Simulation summary

## cobalt disilicide in Fm-3m, O bound to the Co vacancy, oxygen absorbed from gaseous O2 at a site bordered by 2 Si, counting the cost of creating the vacancy by moving one Co to its elemental phase
RPBE on rescaled r2SCAN geometries results
remark: not checked against measurements
solution energy (without zero-point energy): 0.34 eV
solution energy (with zero-point energy from r2SCAN): 0.37 eV

## Ti5Si3 in P63/mcm, B trapped at a vacancy of Ti, the lowest of the inequivalent Ti sites, B next to 1 Si and 8 Ti, one Si atom moved from its own site to a site of Ti, including the vacancy's formation, B taken from α-rhombohedral B, removed Ti referred to the pure element
PBEsol on rescaled r2SCAN geometries results
remark: not checked against measurements; a site further from the vacancy may bind it more
solution energy (without zero-point energy): 2.61 eV

## trimolybdenum silicide in Pm-3n, gold interstitial defect
optB86b-vdW on r2SCAN geometries results
remark: not checked against measurements; it pushes an atom of Si off its site
solution energy (against bulk Au): 6.99 eV

## RuSi in Pm-3m, Br trapped at a vacancy of Si, Br next to 8 Ru and 6 Si, including the vacancy's formation, Br taken from HBr with release of H2, removed Si referred to the pure element
RPBE on rescaled r2SCAN geometries results
remark: not checked against measurements
solution energy (without zero-point energy): 5.62 eV
solution energy (with zero-point energy from r2SCAN): 5.63 eV